At the vdW-DF2 level, a neutral Si vacancy (site 4 of 6) in Ti2TaNbSi8 (Cm) (24-atom cell, from the pure elements) (remark: doubtful: it includes the strain energy of another functional's geometry) shows an energy of formation of -1.0 eV.